Calculated properties

Formula	Space group	System	Functional	Remark	Result
Si3N4/Al0.25Ga0.75N (polar faces)	-	N atom (bonded to 3 Si at 1.71 to 1.77 Å; 5.1 Å from the defect's centre; 3.9 Å into the amorphous Si3N4 from the interface at the metal face (0001) of Al0.25Ga0.75N) at an N vacancy (charge +1; 1.2 Å into the amorphous Si3N4 from the interface at the metal face (0001) of Al0.25Ga0.75N) in a stack	HSE06 ΔSCF	atoms' shifts narrowly missed their lab check; one small model of the interface	ΔE_B(N 1s) relative to the same atom in the defect-free system 0.32 eV
cubic GaAs	F-43m	Ni_Ga at the Ga core of the perfect 60° dislocation, Burgers vector 1/2⟨110⟩, line along ⟨110⟩, glide plane (111), core structure: glide set, with a 5/7 ring and a single period, one defect per 16.0 Å of line	HSE06 on r²SCAN geometries	the same calculation in r2SCAN missed its lab check in Si; includes the potential of a charged line, which depends on the cell	defect–dislocation binding energy at E_F = E_V + 0.17 eV, positive for attraction 1.09 eV; defect–dislocation binding energy at E_F = E_V + 1.08 eV, positive for attraction 0.61 eV
gaseous BMe2(SiMe3)	-	name: dimethyl(trimethylsilyl)borane	ωB97M-V//ωB97X-D3(BJ)	-	cation energy change on optimisation from the neutral molecule's geometry -0.90 eV
gallium zinc oxide (amorphous, 1 Ga per 5 Zn)	-	O atom (bonded to 1 Ga and 2 Zn; 3.57 Å from the defect) at an O vacancy (charge +2; the missing O was bonded to 1 Ga and 2 Zn; nearest metals Zn at 1.8 Å, Zn at 1.8 Å, Ga at 2.9 Å, Zn at 3.1 Å and Zn at 3.5 Å)	LAK on r²SCAN geometries	such values missed their lab check; a learned potential made the glass	oxygen-17 quadrupolar coupling C_Q 4.36 MHz
amorphous 2:1:3 indium-gallium-zinc oxide	-	O atom (bonded to 2 In, 1 Ga and 1 Zn at 1.90 to 2.20 Å), quenched, defect-free, sample ID 5	r2SCAN	such values missed their lab check; a learned potential made the glass	oxygen-17 quadrupolar coupling C_Q 2.76 MHz; quadrupolar asymmetry 0.21
gallium zinc oxide (amorphous, 5 Ga per 1 Zn)	-	O atom (bonded to 2 Ga and 1 Zn; 3.15 Å from the defect) at an O vacancy holding one H (charge +1; as H on metal; the missing O was bonded to 3 Ga; nearest metals Ga at 1.7 Å, Ga at 2.3 Å, Ga at 2.5 Å, Ga at 2.9 Å and Ga at 3.3 Å)	LAK on r²SCAN geometries	such values missed their lab check; a learned potential made the glass	oxygen-17 quadrupolar coupling C_Q 4.91 MHz
amorphous 2:3:1 indium-gallium-zinc oxide	-	In atom (with a share of the trapped electrons; neighbours O at 2.13, 2.15, 2.18 and 2.20 Å; nearest metal In at 2.77 Å; 2.04 Å from the defect) at an O vacancy with one H 2.6 Å away (charge -1; as H on metal; the missing O was bonded to 3 In; the metals nearest to the vacant site are In at 1.5 Å, In at 2.0 Å, In at 2.3 Å, Ga at 3.1 Å and Zn at 3.2 Å)	r²SCAN ΔSCF	not checked against measurements; a learned potential made the glass; metals trap two of the electrons, and in HSE06 such forms are almost never as stable as charge +1; without the cell's charged background, about 0.2 eV higher per unit of positive charge	In 3d core-level shift (CLS) from the mean In binding energy in the pristine film -0.47 eV
product complex of the vapor-phase ligand redistribution WH3F3 + BH3 → WH4F2 + BH2F	-	calculated as a singlet	ωB97X-D3(BJ)	-	S_rel (298 K, 1 bar, separated reactants as zero) -155.1 J/(mol K); length of the additional W-B bond between the two reactants 2.46 Å; W–B Mayer BO (additional inter-reactant bond) 0.33; length of the additional W-H bond between the two reactants 1.93 Å; W–H Mayer BO (additional inter-reactant bond) 0.32; Hirshfeld group charge Q of the atoms originating from the first reactant 0.04 e